We ran transition-state theory with Eckart tunneling on ωB97M-V//ωB97X-D3(BJ) on the reaction Al(CH3)3(g) + SiH2Cl2(g) → Al(SiHCl2)(CH3)2(g) + CH4(g) (remark: not checked against measurements) and found that its log10 of the high-pressure-limit rate constant (cm³ molecule⁻¹ s⁻¹) at 100 °C is -32.3, its log10 of the high-pressure-limit rate constant (cm³ molecule⁻¹ s⁻¹) at 200 °C is -28.6, its log10 of the high-pressure-limit rate constant (cm³ molecule⁻¹ s⁻¹) at 300 °C is -26.1 and its log10 of the high-pressure-limit rate constant (cm³ molecule⁻¹ s⁻¹) at 400 °C is -24.3. When the homogeneous gas-phase protolytic reaction between HfI4 and HCl producing HfClI3 and HI is calculated with transition-state theory with Eckart tunneling on CCSD(T)//ωB97X-D3(BJ) (remark: the same calculation in ωB97M-V missed its lab check on rates; its basis overbinds saddles with such heavy atoms, so the barrier is probably too low), the log10 of the high-pressure-limit rate constant (cm³ molecule⁻¹ s⁻¹) at 100 °C is -16.8, the log10 of the high-pressure-limit rate constant (cm³ molecule⁻¹ s⁻¹) at 200 °C is -15.8, the log10 of the high-pressure-limit rate constant (cm³ molecule⁻¹ s⁻¹) at 300 °C is -15.2 and the log10 of the high-pressure-limit rate constant (cm³ molecule⁻¹ s⁻¹) at 400 °C is -14.7. We ran transition-state theory with Eckart tunneling on r2SCAN-D4//ωB97X-D3(BJ) on the formation of Pt(CH3)2(NH2)2 from Pt(CH3)2 and N2H4 by gas-phase oxidative addition (remark: the same calculation in ωB97M-V missed its lab check on rates; spin-contaminated; may be far slower at low pressure) and found that its log10 of the high-pressure-limit rate constant (cm³ molecule⁻¹ s⁻¹) at 100 °C is -16.6, its log10 of the high-pressure-limit rate constant (cm³ molecule⁻¹ s⁻¹) at 200 °C is -16.1, its log10 of the high-pressure-limit rate constant (cm³ molecule⁻¹ s⁻¹) at 300 °C is -15.7 and its log10 of the high-pressure-limit rate constant (cm³ molecule⁻¹ s⁻¹) at 400 °C is -15.4. We ran transition-state theory with Eckart tunneling on ωB97M-V//ωB97X-D3(BJ) on the formation of Rh(SiH2Cl)Cl2(PF3)2 from RhCl(PF3)2 and SiH2Cl2 by gas-phase oxidative addition (remark: this method missed its lab check on rates; overstated, as the saddle lies below the reactants; may be far slower at low pressure) and found that its log10 of the high-pressure-limit rate constant (cm³ molecule⁻¹ s⁻¹) at 100 °C is -11.2, its log10 of the high-pressure-limit rate constant (cm³ molecule⁻¹ s⁻¹) at 200 °C is -12.2, its log10 of the high-pressure-limit rate constant (cm³ molecule⁻¹ s⁻¹) at 300 °C is -12.8 and its log10 of the high-pressure-limit rate constant (cm³ molecule⁻¹ s⁻¹) at 400 °C is -13.2. We ran transition-state theory with Eckart tunneling on PW6B95-D3(BJ)//ωB97X-D3(BJ) on the gas-phase ligand exchange Pt(MeCp)(CH3)3 + Al(CH3)2Cl → Pt(MeCp)(CH3)2Cl + Al(CH3)3 (remark: not checked against measurements) and found that its log10 of the high-pressure-limit rate constant (cm³ molecule⁻¹ s⁻¹) at 100 °C is -26.9, its log10 of the high-pressure-limit rate constant (cm³ molecule⁻¹ s⁻¹) at 200 °C is -24.6, its log10 of the high-pressure-limit rate constant (cm³ molecule⁻¹ s⁻¹) at 300 °C is -23.0 and its log10 of the high-pressure-limit rate constant (cm³ molecule⁻¹ s⁻¹) at 400 °C is -21.9. We ran transition-state theory with Eckart tunneling on CCSD(T)//ωB97X-D3(BJ) on the formation of WH(NH2)(CO)5 from W(CO)5 and NH3 by gas-phase oxidative addition (remark: the same calculation in ωB97M-V missed its lab check on rates; may be far slower at low pressure; the pair may be trapped as a complex; its basis overbinds saddles with such heavy atoms, so the barrier is probably too low) and found that its log10 of the high-pressure-limit rate constant (cm³ molecule⁻¹ s⁻¹) at 100 °C is -23.5, its log10 of the high-pressure-limit rate constant (cm³ molecule⁻¹ s⁻¹) at 200 °C is -21.3, its log10 of the high-pressure-limit rate constant (cm³ molecule⁻¹ s⁻¹) at 300 °C is -19.8 and its log10 of the high-pressure-limit rate constant (cm³ molecule⁻¹ s⁻¹) at 400 °C is -18.6. We ran transition-state theory with Eckart tunneling on PW6B95-D3(BJ)//ωB97X-D3(BJ) on the reaction TiCl4(g) + SiH2Cl2(g) → Ti(SiHCl2)Cl3(g) + HCl(g) (remark: not checked against measurements) and found that its log10 of the high-pressure-limit rate constant (cm³ molecule⁻¹ s⁻¹) at 100 °C is -40.1, its log10 of the high-pressure-limit rate constant (cm³ molecule⁻¹ s⁻¹) at 200 °C is -34.6, its log10 of the high-pressure-limit rate constant (cm³ molecule⁻¹ s⁻¹) at 300 °C is -31.0 and its log10 of the high-pressure-limit rate constant (cm³ molecule⁻¹ s⁻¹) at 400 °C is -28.4. When the gas-phase abstraction Ir(MeCp)(chd) + OH → Ir(cyclo[C(CH2)CHCHCHCH])(chd) + H2O (chd: 1,3-cyclohexadiene) is calculated with transition-state theory with Eckart tunneling on PBE0-D3(BJ)//ωB97X-D3(BJ) (remark: not checked against measurements), the log10 of the high-pressure-limit rate constant (cm³ molecule⁻¹ s⁻¹) at 100 °C is -10.5, the log10 of the high-pressure-limit rate constant (cm³ molecule⁻¹ s⁻¹) at 200 °C is -11.0, the log10 of the high-pressure-limit rate constant (cm³ molecule⁻¹ s⁻¹) at 300 °C is -11.3 and the log10 of the high-pressure-limit rate constant (cm³ molecule⁻¹ s⁻¹) at 400 °C is -11.5. When the reaction In(CH3)3(g) + SiH4(g) → In(SiH3)(CH3)2(g) + CH4(g) is calculated with transition-state theory with Eckart tunneling on PW6B95-D3(BJ)//ωB97X-D3(BJ) (remark: not checked against measurements), the log10 of the high-pressure-limit rate constant (cm³ molecule⁻¹ s⁻¹) at 100 °C is -32.8, the log10 of the high-pressure-limit rate constant (cm³ molecule⁻¹ s⁻¹) at 200 °C is -28.8, the log10 of the high-pressure-limit rate constant (cm³ molecule⁻¹ s⁻¹) at 300 °C is -26.0 and the log10 of the high-pressure-limit rate constant (cm³ molecule⁻¹ s⁻¹) at 400 °C is -24.0. We ran transition-state theory with Eckart tunneling on PW6B95-D3(BJ)//ωB97X-D3(BJ) on the gas-phase ligand exchange TaF5 + SiH3N(CH3)2 → Ta(N(CH3)2)F4 + SiH3F (remark: not checked against measurements; overstated, as the saddle lies below the reactants) and found that its log10 of the high-pressure-limit rate constant (cm³ molecule⁻¹ s⁻¹) at 100 °C is -12.3, its log10 of the high-pressure-limit rate constant (cm³ molecule⁻¹ s⁻¹) at 200 °C is -13.0, its log10 of the high-pressure-limit rate constant (cm³ molecule⁻¹ s⁻¹) at 300 °C is -13.4 and its log10 of the high-pressure-limit rate constant (cm³ molecule⁻¹ s⁻¹) at 400 °C is -13.7. When the formation of RhH(Me-amd)(SiH3)(CO)2 from Rh(Me-amd)(CO)2 and SiH4 by gas-phase oxidative addition (Me-amd: N,N'-dimethylacetamidinate) is calculated with transition-state theory with Eckart tunneling on PBE0-D3(BJ)//ωB97X-D3(BJ) (remark: the same calculation in ωB97M-V missed its lab check on rates; may be far slower at low pressure), the log10 of the high-pressure-limit rate constant (cm³ molecule⁻¹ s⁻¹) at 100 °C is -19.6, the log10 of the high-pressure-limit rate constant (cm³ molecule⁻¹ s⁻¹) at 200 °C is -18.3, the log10 of the high-pressure-limit rate constant (cm³ molecule⁻¹ s⁻¹) at 300 °C is -17.5 and the log10 of the high-pressure-limit rate constant (cm³ molecule⁻¹ s⁻¹) at 400 °C is -16.9. When the reaction InCl3(g) + SiH4(g) → In(SiH3)Cl2(g) + HCl(g) is calculated with transition-state theory with Eckart tunneling on PW6B95-D3(BJ)//ωB97X-D3(BJ) (remark: not checked against measurements), the log10 of the high-pressure-limit rate constant (cm³ molecule⁻¹ s⁻¹) at 100 °C is -30.7, the log10 of the high-pressure-limit rate constant (cm³ molecule⁻¹ s⁻¹) at 200 °C is -26.9, the log10 of the high-pressure-limit rate constant (cm³ molecule⁻¹ s⁻¹) at 300 °C is -24.4 and the log10 of the high-pressure-limit rate constant (cm³ molecule⁻¹ s⁻¹) at 400 °C is -22.5. When the reaction WCl5(g) + SiHCl3(g) → W(SiCl3)Cl4(g) + HCl(g) is calculated with transition-state theory with Eckart tunneling on r2SCAN-D4//ωB97X-D3(BJ) (ωB97X-V for some structures) (remark: not checked against measurements; strong spin-orbit coupling is left out), the log10 of the high-pressure-limit rate constant (cm³ molecule⁻¹ s⁻¹) at 100 °C is -30.6, the log10 of the high-pressure-limit rate constant (cm³ molecule⁻¹ s⁻¹) at 200 °C is -27.2, the log10 of the high-pressure-limit rate constant (cm³ molecule⁻¹ s⁻¹) at 300 °C is -25.0 and the log10 of the high-pressure-limit rate constant (cm³ molecule⁻¹ s⁻¹) at 400 °C is -23.3. When the gas-phase protolysis Ni(CH2CHCH2)Cp + HCOOH → Ni(HCOO)Cp + CH3CHCH2 is calculated with transition-state theory with Eckart tunneling on ωB97M-V//ωB97X-D3(BJ) (remark: this method missed its lab check on rates; needs a change of spin, so may be far slower), the log₁₀ k∞ at 100 °C (triplet PES, k∞ in cm³ molec⁻¹ s⁻¹) is -18.2, the log₁₀ k∞ at 200 °C (triplet PES, k∞ in cm³ molec⁻¹ s⁻¹) is -17.3, the log₁₀ k∞ at 300 °C (triplet PES, k∞ in cm³ molec⁻¹ s⁻¹) is -16.7 and the log₁₀ k∞ at 400 °C (triplet PES, k∞ in cm³ molec⁻¹ s⁻¹) is -16.2. When the gas-phase oxidative addition Mo(CH2CHCH2)Cp(CO) + Si2H6 → Mo(CH2CHCH2)(SiH3)2Cp(CO) is calculated with transition-state theory with Eckart tunneling on ωB97M-V//ωB97X-D3(BJ) (remark: this method missed its lab check on rates; part of the path wasn't followed, so the barrier may be higher; overstated, as the saddle lies below the reactants; may be far slower at low pressure), the log10 of the high-pressure-limit rate constant (cm³ molecule⁻¹ s⁻¹) at 100 °C is -15.6, the log10 of the high-pressure-limit rate constant (cm³ molecule⁻¹ s⁻¹) at 200 °C is -15.6, the log10 of the high-pressure-limit rate constant (cm³ molecule⁻¹ s⁻¹) at 300 °C is -15.5 and the log10 of the high-pressure-limit rate constant (cm³ molecule⁻¹ s⁻¹) at 400 °C is -15.4. We ran transition-state theory with Eckart tunneling on PW6B95-D3(BJ)//ωB97X-D3(BJ) on the gas-phase oxidative addition Co(CH2CHCH2)(CO)2 + NH3 → CoH(CH2CHCH2)(NH2)(CO)2 (remark: the same calculation in ωB97M-V missed its lab check on rates; may be far slower at low pressure) and found that its log10 of the high-pressure-limit rate constant (cm³ molecule⁻¹ s⁻¹) at 100 °C is -35.8, its log10 of the high-pressure-limit rate constant (cm³ molecule⁻¹ s⁻¹) at 200 °C is -31.1, its log10 of the high-pressure-limit rate constant (cm³ molecule⁻¹ s⁻¹) at 300 °C is -28.0 and its log10 of the high-pressure-limit rate constant (cm³ molecule⁻¹ s⁻¹) at 400 °C is -25.8. When the gas-phase protolysis Ir(EtCp)(chd) + N2H4 → Ir(NH2NH)(chd) + EtCpH (EtCpH: 1-ethylcyclopentadiene, chd: 1,3-cyclohexadiene) is calculated with transition-state theory with Eckart tunneling on r2SCAN-D4//ωB97X-D3(BJ) (remark: the same calculation in ωB97M-V missed its lab check on rates), the log10 of the high-pressure-limit rate constant (cm³ molecule⁻¹ s⁻¹) at 100 °C is -30.2, the log10 of the high-pressure-limit rate constant (cm³ molecule⁻¹ s⁻¹) at 200 °C is -26.9, the log10 of the high-pressure-limit rate constant (cm³ molecule⁻¹ s⁻¹) at 300 °C is -24.7 and the log10 of the high-pressure-limit rate constant (cm³ molecule⁻¹ s⁻¹) at 400 °C is -23.1. When the abstraction reaction Zn(C2H5)2 + H → Zn(CH3CH)(C2H5) + H2 in the gas phase is calculated with transition-state theory with Eckart tunneling on PW6B95-D3(BJ)//ωB97X-D3(BJ), the log10 of the high-pressure-limit rate constant (cm³ molecule⁻¹ s⁻¹) at 100 °C is -12.3, the log10 of the high-pressure-limit rate constant (cm³ molecule⁻¹ s⁻¹) at 200 °C is -11.9, the log10 of the high-pressure-limit rate constant (cm³ molecule⁻¹ s⁻¹) at 300 °C is -11.6 and the log10 of the high-pressure-limit rate constant (cm³ molecule⁻¹ s⁻¹) at 400 °C is -11.4. We ran transition-state theory with Eckart tunneling on PBE0-D3(BJ)//ωB97X-D3(BJ) on the gas-phase silylation RhCl(PF3)2 + SiH4 → Rh(SiH3)(PF3)2 + HCl (remark: not checked against measurements) and found that its log10 of the high-pressure-limit rate constant (cm³ molecule⁻¹ s⁻¹) at 100 °C is -14.0, its log10 of the high-pressure-limit rate constant (cm³ molecule⁻¹ s⁻¹) at 200 °C is -13.2, its log10 of the high-pressure-limit rate constant (cm³ molecule⁻¹ s⁻¹) at 300 °C is -13.0 and its log10 of the high-pressure-limit rate constant (cm³ molecule⁻¹ s⁻¹) at 400 °C is -12.9. When the reaction ZrCl4(g) + SiH4(g) → Zr(SiH3)Cl3(g) + HCl(g) is calculated with transition-state theory with Eckart tunneling on CCSD(T)//ωB97X-D3(BJ) (remark: not checked against measurements; its basis overbinds saddles with such heavy atoms, so the barrier is probably too low), the log10 of the high-pressure-limit rate constant (cm³ molecule⁻¹ s⁻¹) at 100 °C is -40.7, the log10 of the high-pressure-limit rate constant (cm³ molecule⁻¹ s⁻¹) at 200 °C is -34.6, the log10 of the high-pressure-limit rate constant (cm³ molecule⁻¹ s⁻¹) at 300 °C is -30.6 and the log10 of the high-pressure-limit rate constant (cm³ molecule⁻¹ s⁻¹) at 400 °C is -27.8. We ran transition-state theory with Eckart tunneling on ωB97M-V//ωB97X-D3(BJ) on the gas-phase oxygen transfer Ru(dmbd)(CO)2 + N2O → RuO(dmbd)(CO)2 + N2 (dmbd: 2,3-dimethylbutadiene) (remark: this method missed its lab check on rates; spin-contaminated; part of the path wasn't followed, so the barrier may be higher) and found that its log10 of the high-pressure-limit rate constant (cm³ molecule⁻¹ s⁻¹) at 100 °C is -27.0, its log10 of the high-pressure-limit rate constant (cm³ molecule⁻¹ s⁻¹) at 200 °C is -24.2, its log10 of the high-pressure-limit rate constant (cm³ molecule⁻¹ s⁻¹) at 300 °C is -22.4 and its log10 of the high-pressure-limit rate constant (cm³ molecule⁻¹ s⁻¹) at 400 °C is -21.0. When the oxygen-transfer redox reaction VOCl3(g) + CO(g) → VCl3(g) + CO2(g) is calculated with transition-state theory with Eckart tunneling on PBE0-D3(BJ)//ωB97X-D3(BJ) (remark: the same calculation in ωB97M-V missed its lab check on rates; spin-contaminated; part of the path wasn't followed, so the barrier may be higher; needs a change of spin, so may be far slower), the base-10 logarithm of the bimolecular rate constant in cm³ molecule⁻¹ s⁻¹ for the singlet path at 100 °C in the high-pressure limit is -29.7, the base-10 logarithm of the bimolecular rate constant in cm³ molecule⁻¹ s⁻¹ for the singlet path at 200 °C in the high-pressure limit is -26.0, the base-10 logarithm of the bimolecular rate constant in cm³ molecule⁻¹ s⁻¹ for the singlet path at 300 °C in the high-pressure limit is -23.7 and the base-10 logarithm of the bimolecular rate constant in cm³ molecule⁻¹ s⁻¹ for the singlet path at 400 °C in the high-pressure limit is -22.0. We ran transition-state theory with Eckart tunneling on CCSD(T)//ωB97X-D3(BJ) on the gas-phase protolysis WO2Cl2 + HCOOH → WO2(HCOO)Cl + HCl (remark: the same calculation in ωB97M-V missed its lab check on rates; a lower saddle may exist; its basis overbinds saddles with such heavy atoms, so the barrier is probably too low) and found that its log10 of the high-pressure-limit rate constant (cm³ molecule⁻¹ s⁻¹) at 100 °C is -18.4, its log10 of the high-pressure-limit rate constant (cm³ molecule⁻¹ s⁻¹) at 200 °C is -17.5, its log10 of the high-pressure-limit rate constant (cm³ molecule⁻¹ s⁻¹) at 300 °C is -16.9 and its log10 of the high-pressure-limit rate constant (cm³ molecule⁻¹ s⁻¹) at 400 °C is -16.4. We ran transition-state theory with Eckart tunneling on ωB97M-V//ωB97X-D3(BJ) on the gas-phase protolysis MoOCl4 + HI → MoOCl3I + HCl (remark: this method missed its lab check on rates) and found that its log10 of the high-pressure-limit rate constant (cm³ molecule⁻¹ s⁻¹) at 100 °C is -21.5, its log10 of the high-pressure-limit rate constant (cm³ molecule⁻¹ s⁻¹) at 200 °C is -19.7, its log10 of the high-pressure-limit rate constant (cm³ molecule⁻¹ s⁻¹) at 300 °C is -18.5 and its log10 of the high-pressure-limit rate constant (cm³ molecule⁻¹ s⁻¹) at 400 °C is -17.7. When the formation of MoHI(CO)5 from Mo(CO)5 and HI by gas-phase oxidative addition is calculated with transition-state theory with Eckart tunneling on r2SCAN-D4//ωB97X-D3(BJ) (remark: the same calculation in ωB97M-V missed its lab check on rates; in ωB97M-V at 300 °C it's limited by collisions, so only an upper bound; part of the path wasn't followed, so the barrier may be higher; one step's saddle wasn't found in DFT; overstated, as the saddle lies below the reactants; may be far slower at low pressure), the log10 of the high-pressure-limit rate constant (cm³ molecule⁻¹ s⁻¹) at 100 °C is -9.6, the log10 of the high-pressure-limit rate constant (cm³ molecule⁻¹ s⁻¹) at 200 °C is -9.6, the log10 of the high-pressure-limit rate constant (cm³ molecule⁻¹ s⁻¹) at 300 °C is -9.5 and the log10 of the high-pressure-limit rate constant (cm³ molecule⁻¹ s⁻¹) at 400 °C is -9.5. We ran transition-state theory with Eckart tunneling on ωB97M-V//ωB97X-D3(BJ) on the homogeneous gas-phase protolytic reaction between TaCl5 and H2O2 producing Ta(OOH)Cl4 and HCl (remark: this method missed its lab check on rates) and found that its log10 of the high-pressure-limit rate constant (cm³ molecule⁻¹ s⁻¹) at 100 °C is -16.1, its log10 of the high-pressure-limit rate constant (cm³ molecule⁻¹ s⁻¹) at 200 °C is -15.6, its log10 of the high-pressure-limit rate constant (cm³ molecule⁻¹ s⁻¹) at 300 °C is -15.3 and its log10 of the high-pressure-limit rate constant (cm³ molecule⁻¹ s⁻¹) at 400 °C is -15.0. When the homogeneous gas-phase protolytic reaction between Al(CH3)3 and HCOOH producing Al(HCOO)(CH3)2 and CH4 is calculated with transition-state theory with Eckart tunneling on r2SCAN-D4//ωB97X-D3(BJ) (remark: the same calculation in ωB97M-V missed its lab check on rates; in ωB97M-V at 300 °C it's limited by collisions, so only an upper bound; overstated, as the saddle lies below the reactants), the log10 of the high-pressure-limit rate constant (cm³ molecule⁻¹ s⁻¹) at 100 °C is -9.4, the log10 of the high-pressure-limit rate constant (cm³ molecule⁻¹ s⁻¹) at 200 °C is -9.3, the log10 of the high-pressure-limit rate constant (cm³ molecule⁻¹ s⁻¹) at 300 °C is -9.3 and the log10 of the high-pressure-limit rate constant (cm³ molecule⁻¹ s⁻¹) at 400 °C is -9.3. We ran transition-state theory with Eckart tunneling on PBE0-D3(BJ)//ωB97X-D3(BJ) on the gas-phase addition MoOF4 + H2O → Mo(OH)2F4 (remark: not checked against measurements; may be far slower at low pressure) and found that its log10 of the high-pressure-limit rate constant (cm³ molecule⁻¹ s⁻¹) at 100 °C is -26.8, its log10 of the high-pressure-limit rate constant (cm³ molecule⁻¹ s⁻¹) at 200 °C is -24.1, its log10 of the high-pressure-limit rate constant (cm³ molecule⁻¹ s⁻¹) at 300 °C is -22.2 and its log10 of the high-pressure-limit rate constant (cm³ molecule⁻¹ s⁻¹) at 400 °C is -20.8. We ran transition-state theory with Eckart tunneling on r2SCAN-D4//ωB97X-D3(BJ) on the gas-phase reaction HF + Si(OH)(OSiH3)3 → H2O + SiF(OSiH3)3 (second reactant: a molecular model of a lone silanol; surface modeled: silica) (remark: not checked against measurements) and found that its log10 of the high-pressure-limit rate constant (cm³ molecule⁻¹ s⁻¹) at 100 °C is -22.9, its log10 of the high-pressure-limit rate constant (cm³ molecule⁻¹ s⁻¹) at 200 °C is -21.1, its log10 of the high-pressure-limit rate constant (cm³ molecule⁻¹ s⁻¹) at 300 °C is -19.9 and its log10 of the high-pressure-limit rate constant (cm³ molecule⁻¹ s⁻¹) at 400 °C is -19.0. When the gas-phase reaction MoO2Br2 + C6H5OH → MoO(OC6H5)(OH)Br2 (second reactant: a molecular model of a phenolic hydroxyl; surface modeled: an oxidised carbon mask, or a resist) is calculated with transition-state theory with Eckart tunneling on PBE0-D3(BJ)//ωB97X-D3(BJ) (remark: not checked against measurements), the log10 of the high-pressure-limit rate constant (cm³ molecule⁻¹ s⁻¹) at 100 °C is -24.1, the log10 of the high-pressure-limit rate constant (cm³ molecule⁻¹ s⁻¹) at 200 °C is -22.5, the log10 of the high-pressure-limit rate constant (cm³ molecule⁻¹ s⁻¹) at 300 °C is -21.3 and the log10 of the high-pressure-limit rate constant (cm³ molecule⁻¹ s⁻¹) at 400 °C is -20.5. When the gas-phase reaction HfI4 + HOSiH2OSiH2OH → Hf(OSiH2OSiH2OH)I3 + HI (second reactant: a molecular model of a pair of neighbouring silanols; surface modeled: silica) is calculated with transition-state theory with Eckart tunneling on r2SCAN-D4//ωB97X-D3(BJ) (remark: not checked against measurements; a proton relay through the neighboring OH wasn't searched, and can be far lower; another of the model's groups binds in the highest saddle, which may lie too low; overstated, as the saddle lies below the reactants), the log10 of the high-pressure-limit rate constant (cm³ molecule⁻¹ s⁻¹) at 100 °C is -9.8, the log10 of the high-pressure-limit rate constant (cm³ molecule⁻¹ s⁻¹) at 200 °C is -10.8, the log10 of the high-pressure-limit rate constant (cm³ molecule⁻¹ s⁻¹) at 300 °C is -11.7 and the log10 of the high-pressure-limit rate constant (cm³ molecule⁻¹ s⁻¹) at 400 °C is -12.3. We ran transition-state theory with Eckart tunneling on r2SCAN-D4//ωB97X-D3(BJ) on the reaction Ga(C2H5)3(g) + SiH4(g) → Ga(C2H5)2(SiH3)(g) + C2H6(g) (remark: not checked against measurements) and found that its log10 of the high-pressure-limit rate constant (cm³ molecule⁻¹ s⁻¹) at 100 °C is -27.6, its log10 of the high-pressure-limit rate constant (cm³ molecule⁻¹ s⁻¹) at 200 °C is -24.6, its log10 of the high-pressure-limit rate constant (cm³ molecule⁻¹ s⁻¹) at 300 °C is -22.6 and its log10 of the high-pressure-limit rate constant (cm³ molecule⁻¹ s⁻¹) at 400 °C is -21.1.